Simulation summary

With rev-vdW-DF2, we obtain for the reaction Ru(C2H5)* + O* → Ru(C2H4)* + OH* on Ru(10-11) a r(C···H) of the scissile bond in the transition structure of 1.50 Å, a H-O bond length in the transition state (forming bond) of 1.20 Å, an imaginary frequency of the transition state (magnitude, rigid slab) of 1249 cm^-1, a total net Bader charge of the adsorbed species in the TS geometry of -0.62 e and a ZPE correction to Ea,fwd of -0.14 eV.